| Formula | System | Theory | Remark | Segregation energy at the most stable site, relative to a substitutional site in bulk Si (negative = favorable segregation) [eV] |
|---|---|---|---|---|
| As substituting for Si at the Σ19 (331)[1-10] symmetric tilt grain boundary in diamond-cubic Si | q = +1, boundary area per solute 0.97 nm² | DD-PBE0 | not checked against measurements; no finite-size charge correction | -0.14 |